Simulation summary

| formula | symmetry | system | method | remark | result |
|---|---|---|---|---|---|
| AlH$_{2}$(CH$_{3}$)* dissociating to AlH(CH$_{3}$)* + H* on Al/Cu-terminated θ-CuAl$_{2}$(101) | - | - | rev-vdW-DF2 | - | length of the breaking Al-H bond in the transition state 2.51 Å; magnitude of the imaginary vibrational wavenumber at the saddle point, slab kept rigid 30 cm-1; Q$_{ads}$^TS (Bader, net) -0.32 e; zero-point vibrational energy correction to the forward reaction barrier -0.05 eV |
| Ti$_{2}$AlC | P6$_{3}$/mmc, no. 194 | Rh-on-C substitution (Rh$_{C}$) | PBEsol on r²SCAN geometries | not checked against measurements | solution energy of Rh relative to bulk Rh and diamond 4.82 eV |
| otherwise Cl-covered Si(001)-2×1 | - | band of the Si-H stretch of SiH bonded to three Si (one mode per cell) at the reacting site after the step H2Se(g) → SeH* + H* (at the two atoms of one dimer (bare Si and bare Si)), 2.4 nm² cell | PBEsol | not checked against measurements; the product may have lower forms | infrared band strength per cell for out-of-plane polarisation 2.0 km/mol |
| ordered Hf$_{0.5}$Zr$_{0.5}$O$_{2}$ | Pc, no. 7 | Al-H pair (Al$_{Zr}$–H$_{i}$), polar orthorhombic phase, Hf and Zr in alternate (001) planes, charge -1, spin 1/2, about C1 symmetry, nucleus: H with 1 O at 0.98 Å and 1 Hf at 2.40 Å, part of the defect, 2.73 Å from the atom with the most spin | r²SCAN on HSE06 geometries | this charge is never the stable one | ¹H Fermi contact coupling 18.4 MHz; axial component b of the ¹H hyperfine tensor (with A∥ = a + 2b) 1.86 MHz; spin-up minus spin-down electron count in the atom's Voronoi cell 0.009 electrons |
| single-layer α-In$_{2}$Se$_{3}$-structured Al$_{2}$Se$_{2}$Te with atomic planes Se/Al/Se/Al/Te from the bottom up | - | reversed form, fourfold metal above, in the cell of the polar form with fourfold metal below | HSE06 on r²SCAN+rVV10 geometries | not checked against measurements | calculated bandgap energy 2.73 eV |
| cristobalite-like germanium diselenide | I$\bar{4}$2d, no. 122 | Au interstitial (Au$_{i}$) | HSE06 | - | minimum Au–Se interatomic distance in charge state +1 2.58 Å; minimum Au–Se interatomic distance in charge state 0 2.55 Å |
| amorphous GaZnO_x (Ga/Zn = 5/1) | - | Ga atom (bonded to 4 O; 3.69 Å from the defect) at interstitial H (charge +1; as a hydroxyl; nearest metals Ga at 2.4 Å, Zn at 2.5 Å, Zn at 2.5 Å, Ga at 2.6 Å and Ga at 2.8 Å) | r2SCAN | not checked against measurements; a learned potential made the glass; without the cell's charged background, about 0.2 eV higher per unit of positive charge; with the core hole its sign may differ | ΔE$_{B}$(Ga 1s, initial state) with respect to the pristine-film Ga average -0.26 eV; defect-induced initial-state shift in the Ga 1s binding energy of the same atom 0.05 eV |
| baddeleyite (zirconia) | - | Cl-Hf pair (Cl$_{O}$–Hf$_{Zr}$), charge 0, spin 1/2, on the O site with 3 Zr at a mean 2.09 Å, about C1 symmetry, nucleus: Zr with 7 O at 2.06 to 2.30 Å, 3.3 Å from the atom with the most spin | HSE06 | hardly checked against measurements for such a metal; the orbital term is left out, and may be large; the isotropic part lacks core polarization | ⁹¹Zr dipolar hyperfine term T (A∥ = a$_{iso}$ + 2T) -0.68 MHz |